As5Ga7Sb2 (I-4m2); r2SCAN; average volume per atom 24.4 Å³ per atom
C2F6S (P21/m), under an applied pressure of 1 GPa; HSE06+D3(BJ); average volume per atom 13.1 Å³ per atom
AgBaBiSe3 (P21/m); PBEsol; lowest Γ-point phonon frequency excluding acoustic modes (imaginary reported as negative) 31.16 cm⁻¹
AgBHg2Se4 (I-4), (001) in-plane biaxial strain of +1.6%, no out-of-plane cell relaxation; MACE-MPA-0 (machine-learned potential); E_strain 4.185 meV per atom; mean biaxial stress (tension positive) 1.607 GPa
Li2CuBi (Cmcm); r2SCAN; lowest Γ-point phonon frequency excluding acoustic modes (imaginary reported as negative) 42.48 cm⁻¹
F6FeTa (Fm-3m), ε_[001] = -1%, uniaxial; TM; density of electronic states g(E) within roughly 0.2 eV on either side of the Fermi level 0.354 states/eV per atom; DOS spin polarization near E_F -100 %; maximum site-projected spin moment 3.455 μB
AsCuSbSn (R3m); r2SCAN; average volume per atom 26.4 Å³ per atom
AgCu2I4 (P-42m); r2SCAN; average volume per atom 32.6 Å³ per atom
AtBa2CsO6 (R-3), using the RbBa2O6At cell parameters; PBEsol; lowest Γ-point phonon frequency excluding acoustic modes (imaginary reported as negative) 70.44 cm⁻¹; average ε_∞ 4.169; orientationally averaged refractive index in the long-wavelength limit 2.042; signed birefringence (n_ε − n_ω) -0.032
Mo3TiC2Sn2 (P3m1), on the lattice of Nb3TiC2Sn2; r2SCAN; mean distance to the closest neighbouring atom 2.359 Å; Mo-site bond length averaged over the 3 nearest neighbours 2.157 Å
AuNiSrZn2 (Cmcm); r2SCAN+rVV10; E_f -0.33 eV per atom
TlGa3Al2Sb6 (P3m1); HSE06; calculated lowest direct band-gap energy E_dir 0.228 eV
Br6LuNa3 (R3); TASK; calculated lowest direct band-gap energy E_dir 6.632 eV
C2Ge3Sn (Cm); HSE06 (remark: without LO-TO splitting); ω_max(Γ) 1010 cm⁻¹
SrYRu2Ge2 (P4mm); LAK; E_f -0.59 eV per atom
Co2CuHf3 (P4/mmm); MS-PBEl; density of electronic states g(E) within roughly 0.2 eV on either side of the Fermi level 0.876 states/eV per atom